First-principles data

zinc-blende AlAs (space group F-43m), (110) surface, 6.0 Å film by PBE → electron affinity 4.88 eV; vs experiment: AlAs (F-43m): electron affinity = 3.5 eV (approximate value)
Al2PAs (space group P3m1), (11-20) surface, 7.9 Å film by PBE+D3 → electron affinity 3.71 eV
Pb$_{6}$S$_{5}$Se (space group C2/m), (010)-oriented surface, 18.9 Å film by r2SCAN → electron affinity 3.97 eV
SiO2 (space group Cc), (010) surface, 8.7 Å film by PBEsol → electron affinity 4.88 eV; vs experiment: SiO2 (amorphous): electron affinity = 0.9 eV (300 K, approximate)